Task: estimate the r2SCAN meta-GGA result for Mg₂Rh₃Sn₂ (space group No. 166).
Answer: average volume per atom 17.6 Å3/atom

Task: estimate the r2SCAN meta-GGA result for Cd₂AlTaO₆ (space group No. 14).
Answer: Bader partial charge averaged over Cd sites 1.35 e, Bader partial charge averaged over Al sites 2.60 e, Bader partial charge averaged over Ta sites 3.02 e and Bader partial charge averaged over O sites -1.39 e

Task: estimate the r2SCAN shifted to the HSE06 gap result for CdInO(AsO₄) (space group No. 15).
Answer: static refractive index n(0) 1.86, optical dielectric constant 3.47, n at 589 nm 1.90, birefringence Δn at long wavelengths 0.071, Δn at 589 nm 0.071 and ν_d 32

Q: What does r2SCAN+rVV10 give for BaAu₂Bi₂ (space group No. 139)?
A: The G is 14.2 GPa, the elastic modulus is 39.7 GPa, the Poisson's ratio is 0.40, the density ρ is 11.1 g cm⁻³, the bulk modulus under hydrostatic loading is 64.3 GPa and the universal elastic anisotropy (A_U) is 1.5.

Task: estimate the r2SCAN meta-GGA result for AcCu₂GeSi (space group No. 107).
Answer: per-atom electron population of the occupied Ac(6d) states 2.4, normalized first moment of the occupied Ac 6d projected density of states about E_F -3.18 eV, per-atom electron population of the occupied Ac(5f) states 0.5, normalized first moment of the occupied Ac 5f projected density of states about E_F -3.51 eV, per-atom electron population of the occupied Cu(3d) states 9.7 and normalized first moment of the occupied Cu 3d projected density of states about E_F -3.36 eV

Q: What does r2SCAN+U give for MnInF₅ (space group No. 71)?
A: The T_ord (mean field) is 16 K and the Curie-Weiss temperature θ_CW is -20 K.

Task: estimate the r2SCAN meta-GGA result for SrMn3Ge2 (space group P63/mmc).
Answer: Sr 4d projected DOS at the Fermi level (states/eV per Sr atom) 0.28, Mn 3d projected DOS at the Fermi level (states/eV per Mn atom) 0.34, Ge 4s projected DOS at the Fermi level (states/eV per Ge atom) 0.011 and Ge 4p projected DOS at the Fermi level (states/eV per Ge atom) 0.23

Q: What does r2SCAN meta-GGA give for SrBi₂O₆ (space group No. 162)?
A: The conduction-band effective mass parallel to the ab plane is 0.40 m_0 and the electron effective mass along c is 0.55 m_0.

Task: estimate the r2SCAN meta-GGA result for ZrAuZn₄ (space group No. 191).
Answer: worst-axis ρ_0λ 14.7 ×10⁻¹⁶ Ω m²

Task: estimate the r2SCAN meta-GGA result for La₆CoRh₂Au (space group No. 146).
Answer: imaginary part of the dielectric constant due to interband transitions at 0.5 eV 65, imaginary part of the dielectric constant due to interband transitions at 0.75 eV 44, imaginary part of the dielectric constant due to interband transitions at 1 eV 38, imaginary part of the dielectric constant due to interband transitions at 1.25 eV 27, imaginary part of the dielectric constant due to interband transitions at 1.5 eV 25 and imaginary part of the dielectric constant due to interband transitions at 2 eV 18

Q: What does r2SCAN meta-GGA give for Li3RhH4 (space group Cmcm)?
A: The hole effective mass along [100] is 0.15 m_0, the effective mass of holes in the c direction is 10 m_0 and the hole effective mass along b is 22 m_0.

Task: estimate the r2SCAN meta-GGA result for Na₅GeP₃ (space group No. 14).
Answer: elastic constant C44 19.0 GPa, elastic constant C55 18.9 GPa, elastic constant C66 23.9 GPa, elastic constant C15 2.2 GPa, elastic constant C25 -1.2 GPa and elastic constant C35 -7.2 GPa